Calculated properties

transition-state theory on HSE06//r2SCAN+rVV10 with r2SCAN+rVV10's prefactor gives a single Co adatom on bare rutile TiO2(110) (remark: the same calculation in r2SCAN+rVV10 missed its lab check on barriers; the adatom is metastable, as it's lower once it enters or rearranges the surface; the program warned about an electronic state; may depend on the cell and k-mesh; assumes that the spin changes freely along the path; depends on the slab's thickness) a Γ_hop per path in the easiest direction at 25 °C of 470 s⁻¹, a Γ_hop per path in the easiest direction at 100 °C of 47000 s⁻¹, a Γ_hop per path in the easiest direction at 250 °C of 8.9e+06 s⁻¹ and a Γ_hop per path in the easiest direction at 400 °C of 1.6e+08 s⁻¹.
transition-state theory on RPBE with r2SCAN+rVV10's prefactor gives Au/Cu(100) (single adatom, 1.5% biaxial compression) (remark: not checked against measurements) a Γ_hop per path in the easiest direction at 25 °C of 72000 s⁻¹, a Γ_hop per path in the easiest direction at 100 °C of 2.3e+06 s⁻¹, a Γ_hop per path in the easiest direction at 250 °C of 1.1e+08 s⁻¹ and a Γ_hop per path in the easiest direction at 400 °C of 1e+09 s⁻¹.
transition-state theory on RPBE with PBEsol's prefactor predicts that a lone Cu adatom on two epitaxial Co monolayers strained to the in-plane lattice of the underlying Rh(111) (remark: not checked against measurements; the adatom is metastable, as it's lower once it enters or rearranges the surface; the added element's arrangement is assumed; only a scale, as the barrier is under 3 kT) has a Γ_hop per path in the easiest direction at 25 °C of 1.4e+11 s⁻¹, a Γ_hop per path in the easiest direction at 100 °C of 2.5e+11 s⁻¹, a Γ_hop per path in the easiest direction at 250 °C of 4.8e+11 s⁻¹ and a Γ_hop per path in the easiest direction at 400 °C of 6.8e+11 s⁻¹.
transition-state theory on RPBE predicts that a lone N ad-atom on Ni(100) (remark: the same calculation in r2SCAN+rVV10 missed its lab check on barriers) has a Γ_hop per path in the easiest direction at 25 °C of 3.4e-11 s⁻¹, a Γ_hop per path in the easiest direction at 100 °C of 1.6e-06 s⁻¹, a Γ_hop per path in the easiest direction at 250 °C of 0.33 s⁻¹ and a Γ_hop per path in the easiest direction at 400 °C of 290 s⁻¹.
transition-state theory on RPBE with r2SCAN+rVV10's prefactor gives a single Sn adatom on Ir(111) (remark: the same calculation in r2SCAN+rVV10 missed its lab check on barriers; only a scale, as the barrier is under 3 kT) a Γ_hop per path in the easiest direction at 250 °C of 1.4e+11 s⁻¹ and a Γ_hop per path in the easiest direction at 400 °C of 2.3e+11 s⁻¹.
transition-state theory on r2SCAN+rVV10 with PBEsol's prefactor gives a single Pt adatom on Mo(100) (remark: this method missed its lab check on barriers; the slab's magnetism may be an artefact) a Γ_hop per path in the easiest direction at 25 °C of 0.00023 s⁻¹, a Γ_hop per path in the easiest direction at 100 °C of 0.37 s⁻¹, a Γ_hop per path in the easiest direction at 250 °C of 1700 s⁻¹ and a Γ_hop per path in the easiest direction at 400 °C of 180000 s⁻¹.
transition-state theory on PBEsol with r2SCAN+rVV10's prefactor gives Mn/Pt(111) (single adatom, 1.5% biaxial compression) (remark: not checked against measurements; only a scale, as the barrier is under 3 kT) a Γ_hop per path in the easiest direction at 400 °C of 1.9e+11 s⁻¹.
transition-state theory on r2SCAN+rVV10 gives an isolated Ir atom adsorbed on 1L-MoS₂ at +3% biaxial strain (remark: this method missed its lab check on barriers; the prefactor is assumed, and may be tenfold off) a Γ_hop per path in the easiest direction at 25 °C of 1100 s⁻¹, a Γ_hop per path in the easiest direction at 100 °C of 130000 s⁻¹, a Γ_hop per path in the easiest direction at 250 °C of 3e+07 s⁻¹ and a Γ_hop per path in the easiest direction at 400 °C of 6.7e+08 s⁻¹.